Simulation summary

HSE06 gives Ta on Si's site in 4H-SiC in P63mc (4H polytype, charge -1, spin 1, on the quasi-cubic site of Si, about C3v symmetry, nucleus: C with 3 Si at 1.83 to 1.84 Å and 1 Ta at 2.07 Å, 2.07 Å from the atom with the most spin, mean of 3 alike) (remark: rough, as it's sensitive to the k-mesh) a ¹³C hyperfine tensor eigenvalue with the smallest absolute value of -3.69 MHz, a ¹³C hyperfine tensor eigenvalue with the second-largest absolute value of -7.03 MHz, an A(¹³C) principal value (largest in magnitude) of -7.93 MHz and a core-polarization correction to the ¹³C Fermi-contact hyperfine coupling of 0.29 MHz.
HSE06 gives the Nb_C defect in C in Fd-3m (charge -1, spin 1, about Td symmetry, nucleus: C with 4 C at 1.54 Å, 4.36 Å from the atom with the most spin, mean of 12 alike) a ¹³C hyperfine tensor eigenvalue with the smallest absolute value of 1.27 MHz, a ¹³C hyperfine tensor eigenvalue with the second-largest absolute value of 1.30 MHz, an A(¹³C) principal value (largest in magnitude) of 2.04 MHz and a core-polarization correction to the ¹³C Fermi-contact hyperfine coupling of -0.06 MHz.
HSE06 gives a nearest-neighbor C_N–C_N pair in w-AlN (charge -1, spin 1/2, about Cs symmetry, nucleus: C with 4 Al at 1.91 to 1.96 Å, part of the defect, 2.99 Å from the atom with the most spin) a ¹³C hyperfine tensor eigenvalue with the smallest absolute value of 9.74 MHz, a ¹³C hyperfine tensor eigenvalue with the second-largest absolute value of 10.5 MHz, an A(¹³C) principal value (largest in magnitude) of 113 MHz and a core-polarization correction to the ¹³C Fermi-contact hyperfine coupling of -38.5 MHz.